[PBEsol ΔSCF on r²SCAN+rVV10 geometries] bare Ir(111), surface Ir atom (bonded to 9 Ir, and to F of the adsorbate; level with the adsorbate-free surface's top heavy atom; one of 3 alike) beside intact adsorbed MoF6, coverage 0.98 per nm² (remark: its lab check passed, but had no case like this; partly dissociated, with a bond stretched by over 18%): EB(Ir 4f7/2) (EF = 0, calibrated to one experimental line) = 60.70 eV, Ir 4f7/2 BE shift from the substrate signal = -0.10 eV